BaPb2C2O6F2 in No. 166, In-for-Pb substitution, 1 of 8 replaced / r2SCAN+rVV10 (remark: doubtful: the result may have an error that comes from the set-up or the analysis) / largest local spin magnetic moment μ_spin 0.179 μ_B
Cs2VF4 in No. 139 / r2SCAN+D3(BJ)-ATM (remark: not the ground state) / largest local spin magnetic moment μ_spin 2.416 μ_B
palmierite-type strontium orthovanadate, Rh-for-Sr substitution (10-fold site), 1 of 6 replaced / BLYP (remark: doubtful: differences from other cells or methods may come from unequal k-meshes, smearings or other settings) / largest local spin magnetic moment μ_spin 2.273 μ_B
Rb2LiCrI6 in No. 164 / r2SCAN+SOC / largest local spin magnetic moment μ_spin 3.200 μ_B / largest magnitude of the atomic orbital moment μL 0.055 μ_B
MgMnBi2S4Cl2 in C2/m, (010) surface, 3.8 Å film / HSE06 hybrid DFT (remark: not the ground state) / largest local spin magnetic moment μ_spin 4.528 μ_B
(001)-oriented Mn2CuAs2O8 surface in No. 2, film thickness 6.2 Å / HSE06 hybrid DFT / largest local spin magnetic moment μ_spin 4.273 μ_B
YbVO4 in I41/amd, (100) surface, 7.0 Å film / DFT (PBEsol) (remark: 4f levels left out; 4f moments left out) / largest local spin magnetic moment μ_spin 0.000 μ_B
TiAgF6 in No. 2 / WC / largest local spin magnetic moment μ_spin 0.572 μ_B
Ag4Fe2Sn2Se7S in No. 6 / DFT (PBEsol) (remark: not the ground state) / largest local spin magnetic moment μ_spin 3.125 μ_B / energy of mixing ΔE_mix (reference states: Ag2FeSnSe4 and Ag2FeSnS4, both in space group Pmn21) -0.240 meV atom⁻¹
Cs2LiFeCl6, slab model of the (110) surface, about 14 Å thick, with iodine in place of the outermost chlorine / HISS / largest local spin magnetic moment μ_spin 4.242 μ_B
MgVO2 in No. 12 / LDA (VWN) / largest local spin magnetic moment μ_spin 1.702 μ_B
NaFeAlH6 in No. 149, neutral O interstitial, 72 atoms per supercell / r2SCAN+rVV10 (remark: doubtful: the cell's symmetry or starting geometry may have kept it from a lower structure) / largest local spin magnetic moment μ_spin 0.293 μ_B